[HSE06] Hf7SnO16 (#1): calculated E_gap = 5.15 eV
[HSE06] Ce5Zr3O16 (#21): calculated E_gap = 3.57 eV
[HSE06] Rb2SiF6 (#225): calculated E_gap = 9.81 eV
[HSE06] C5H4O3N2S2 (#2): calculated E_gap = 3.04 eV
[HSE06+D3] Bi2S3 (#166): calculated E_gap = 1.11 eV; vs experiment: Bi2S3 (Pnma): band gap = 1.3 eV (direct)
[HSE06] PbSnO4 (#65): calculated E_gap = 1.37 eV
[r2SCANh] Bi17Sc6SbO36 (#1): calculated E_gap = 3.44 eV
[r2SCAN+rVV10] In15Ge16TcTe48 (#5): calculated E_gap = 0.25 eV